crystal	symmetry	functional	result
Pb5O4S	P21/m	r2SCAN+rVV10	cell volume per atom 21 Å3/atom
Ge2HfMn2	I4/mmm	r2SCAN	formation enthalpy -0.3 eV per atom